Simulation summary

formula, symmetry, method, result
La2Co2O5, Pnma, HSE06, computed Eg^dir 3.28 eV
CaCN2, "Pnma, No. 62", HSE06, computed Eg^dir 5.53 eV; computed band gap with SOC 5.39 eV
K2LiOCl, "P4/mmm, No. 123", HSE06, computed Eg^dir 3.96 eV; computed band gap with SOC 3.66 eV
PbCu(SO4)(OH)2, "P21/m, No. 11", HSE06, computed Eg^dir 5.01 eV; computed band gap with SOC 3.84 eV
GaSi2HS, "R3m, No. 160", HSE06, computed Eg^dir 1.85 eV; computed band gap with SOC 1.83 eV
C17H15ClO2, P21, HSE06, computed Eg^dir 2.72 eV; computed band gap with SOC 2.72 eV
CsKPaF6, P-31c, HSE06, computed Eg^dir 2.99 eV
TlGeAsO4, P21/m, HSE06, "computed Eg^dir 4.15 eV; computed band gap with SOC 4.04 eV; computed direct gap Eg,dir with spin-orbit coupling included 4.04 eV"
Sr2YGaCr2O7, "Ima2, No. 46", HSE06, computed Eg^dir 2.77 eV
SrCa2ZnO4, "Cmcm, No. 63", r²SCAN, computed Eg^dir 3.65 eV
Ba2PtPuO6, "C2/m, No. 12", HSE06, computed Eg^dir 1.14 eV
LiInAs, "P-3m1, No. 164", HSE06, "computed Eg^dir 0.44 eV; computed band gap with SOC 0.42 eV; computed direct gap Eg,dir with spin-orbit coupling included 0.42 eV"
spinel CuFeCr4S8, -, HSE06, computed Eg^dir 1.48 eV
RbTl2I3, "I4/mmm, No. 139", HSE06, "computed Eg^dir 3.17 eV; computed band gap with SOC 2.75 eV; computed direct gap Eg,dir with spin-orbit coupling included 2.75 eV"
Cs3NaTc2O8, "C2/m, No. 12", HSE06, computed Eg^dir 1.86 eV
Rb2TlCeCl6, "P21/c, No. 14", r²SCAN+U, computed Eg^dir 2.14 eV; computed band gap with SOC 2.06 eV